{"formula": "Cs2Pt3S2Se2", "sg": "Fmm2", "xc": "r2SCAN", "remark": "doubtful: it includes the strain energy of another functional's geometry", "E_f [eV atom⁻¹]": -0.86}
{"formula": "Ge5Si3", "sg": "P3m1", "xc": "PBE+SOC", "remark": "doubtful: it includes the strain energy of another functional's geometry", "E_f [eV atom⁻¹]": 0.03}
{"formula": "Ru2Ni", "sg": "P4/nmm", "case": "ε_biax = +2% in the (100) plane", "xc": "PET-MAD-S 1.6 (machine-learned potential)", "strain energy per atom [meV atom⁻¹]": 13.87, "average in-plane stress (tensile positive) [GPa]": 8.720}
{"formula": "WMn", "sg": "Pm-3m", "xc": "PBE", "remark": "doubtful", "density [g cm⁻³]": 14.74, "mean NN distance [Å]": 2.595, "length of lattice vector a [Å]": 2.996, "minimum nearest-neighbour distance for W [Å]": 2.595}